At the r²SCAN on HSE06 geometries level, a Mo<sub>Si</sub> center in zinc-blende carborundum (3C polytype, charge +1, spin 1/2, about D2d symmetry, nucleus: Si with 4 C at 1.87 to 1.90 Å, 3.13 Å from the atom with the most spin, mean of 8 alike) (remark: the isotropic part lacks core polarization) shows a ²⁹Si isotropic hyperfine coupling constant of -41.6 MHz and an axial spin-dipolar term b of the ²⁹Si A-tensor (A∥ = a<sub>iso</sub> + 2b) of -2.81 MHz.